formula & space group & case & functional & atomic volume [Å^3/atom] \\
\hline
AlSc3N4 & Pm-3m, cubic & uniaxial strain ε = -1.5% along [001] & PET-OMAD-S (machine-learned potential) & 10.5 \\